Q: What does PBE give for Be2Zn3CdTe6 (P1) (remark: doubtful: it includes the strain energy of another functional's geometry)?
A: The formation enthalpy is -0.40 eV atom⁻¹.